amorphous InGaZnO$_{4}$ with a low mass density of 5.53 g cm⁻³, O atom (of a hydroxyl; neighbours Ga at 1.95 Å (which has 4 O), Ga at 2.17 Å (5 O), Zn at 2.20 Å (5 O); H at 0.976 Å; 0.98 Å from the defect) at interstitial H (charge +1; as a hydroxyl; nearest metals Ga at 2.4 Å, Ga at 2.6 Å, Zn at 2.6 Å, Zn at 2.9 Å and Ga at 3.0 Å) by HSE06 ΔSCF on r²SCAN geometries (remark: a learned potential made the glass; without the cell's charged background, about 0.2 eV higher per unit of positive charge) → O 1s binding energy relative to the average for oxygen in the defect-free film 2.14 eV